## amorphous InGaZnO4, In atom (bonded to 5 O; 3.28 Å from the defect) at interstitial H (charge -1; as a hydroxyl; nearest metals Zn at 2.4 Å, In at 2.6 Å, In at 2.6 Å, Zn at 2.8 Å and In at 3.2 Å)
LAK on r²SCAN geometries results
remark: such values missed their lab check, which had only other elements; a learned potential made the glass; it may ionize in a larger cell; metals trap two of the electrons, and in HSE06 such forms are almost never as stable as charge +1; includes a lasting rearrangement of the glass
¹¹⁵In quadrupolar coupling constant C_Q: -106 MHz